DFT results

We ran DFT-r2SCAN on In5Sr (No. 65) and found that its computed band gap is 0.00 eV.

We ran DFT-HSE06 on the (11-20) surface of In2AlN3 (P-3m1) (4.7 Å film) and found that its computed band gap is 0.00 eV.

We ran PBEsol+DMFT on a CuSO4(101) slab (No. 112) (3.9 Å film) and found that its computed band gap is 4.62 eV.

We ran DFT-HSE06 on a GaTi4C2S(11-20) slab (No. 187) (7.8 Å film) and found that its computed band gap is 0.00 eV.

We ran DFT-HSE06 on a fluorite-type Sn2Pt(110) slab (11.4 Å film) and found that its computed band gap is 0.00 eV.

When an Al2NiY(100) slab (No. 65) (4.2 Å film) is calculated with DFT-PBEsol, the computed band gap is 0.00 eV.

We ran DFT-HSE06 on a film with its surfaces parallel to the (010) planes of Pd3La3Ge (about 9 Å thick (on the ordered crystal's own axes), with Y for the outermost La) and found that its computed band gap is 0.00 eV.

We ran DFT-HSE06 on Mn2ZnC (R-3m) and found that its computed band gap is 0.00 eV.

We ran HISS on Ti2Te (No. 139) and found that its computed band gap is 0.00 eV.

We ran DFT-PBEsol on a RhMo2V3(110) slab (No. 123) (6.4 Å film) and found that its computed band gap is 0.00 eV.

We ran DFT-HSE06 on a (010) film of GaAlN2 (about 8 Å thick) and found that its computed band gap is 2.91 eV.

We ran HSEsol on the (110) surface of Ca5Zn4Ge (P4/mmm) (5.1 Å film) and found that its computed band gap is 0.00 eV.

When the (100) surface of BaIr2As2 (I4/mmm) (8.1 Å film) is calculated with BEEF-vdW, the computed band gap is 0.00 eV.

When GaZnCa6 (No. 139) is calculated with DFT-HSE06, the computed band gap is 0.00 eV.

We ran DFT-HSE06 on Al2BaPo4 (No. 97) and found that its computed band gap is 1.60 eV.

When the (010) surface of Cs4RuO4 (C2/m) (9.9 Å film) is calculated with HISS, the computed band gap is 2.30 eV.